Calculated properties

Cr2CO (P-6m2, No. 187), (11-20)-oriented surface, 8.2 Å thick by revPBE (remark: doubtful) => N(E) within ~0.2 eV of E_F 0.820 states/eV per atom
Si2Ge2H, sheet, with F for the outermost H by HSE06@PBE => ionization potential 7.0 eV
Y6Tl2SiC (Fm-3m, No. 225) by GGA-PBE (remark: doubtful: it includes the strain energy of another functional's geometry) => mixing enthalpy with respect to Pm-3m Y3TlC and Pm-3m Y3TlSi 2.752 meV per atom
2H-SnS2 (P-3m1, No. 164) by HSE => calculated E_gap 2.1 eV; vs observed: band gap = 2.2 eV (n-type)